Computed values

| crystal | system | functional | remark | result |
|---|---|---|---|---|
| an adlayer of NH on Si-terminated C54-TiSi2(111) | 1.36 nm² cell | rev-vdW-DF2 | not checked against measurements; the surface itself rearranges; a forced packing, past saturation | ΔE_f per adsorbate at 16.9 nm^-2 vs. NH3(g) and H2(g), mean -0.26 eV |
| an adlayer of atomic Mo on Mo(321) | 1.11 nm² cell | RPBE//rev-vdW-DF2 | not checked against measurements; lies above a mixture of thinner and denser layers in rev-vdW-DF2 | E_form per adsorbate (mean, 3.6 nm⁻², μ_Mo = bulk Mo) 0.10 eV; E_form per adsorbate (mean, 7.2 nm⁻², μ_Mo = bulk Mo) 0.03 eV; E_form per adsorbate (mean, 9.0 nm⁻², μ_Mo = bulk Mo) 0.04 eV; E_form per adsorbate (mean, 12.6 nm⁻², μ_Mo = bulk Mo) 0.02 eV |